PET-OMat-S (machine-learned potential) predicts that Ta<sub>4</sub>CN in P-3 has an E<sub>form</sub> of -0.79 eV atom⁻¹.